First-principles data

According to MVS, an In dopant on an Al site (2-fold site) in tetragonal FeAl5 (space group I4/mcm) (1 in 40) has a density of states within about 0.4 eV of the Fermi level of 0.553 states/eV per atom.

According to optB88-vdW, a neutral interstitial C atom in cubic YZr3N4 (space group Pm-3m) (32-atom cell, from the pure elements) (remark: doubtful: it includes the strain energy of another functional's geometry) has a defect formation energy of 4.14 eV.

At the SG4 level, a neutral missing W atom (next to 8 W) in cubic W7Mo (space group Im-3m) (32-atom cell) shows a density of states within about 0.4 eV of the Fermi level of 0.482 states/eV per atom.

According to HSE06, ZrNbCN (space group P3m1) has a bulk modulus of 279 GPa.

When Bi2O2Se (I4/mmm) is measured, the ionisation energy is 5.1 eV (n-type, valence band level). According to HSE06, the (100) surface of monoclinic bismuth oxyselenide (Bi2O2Se) (space group C2/c) (8.3 Å film) has an ionization energy of 4.99 eV.

According to PBEsol, the (10-10) surface of hexagonal YRh2Sn (space group P63/mmc) (3.8 Å film) has a surface energy of 1.83 J/m2.

At the PBEsol+DMFT level, 1T-vanadium diselenide (space group P-3m1) shows a largest lasting moment of a d shell in the paramagnet of 0.614 μB and a largest instantaneous moment of a d shell of 1.928 μB.

According to HSE06, the (11-20) surface of BeCdHgS3 (space group P3m1) (7.8 Å film) has a theoretical smallest direct gap of 2.578 eV.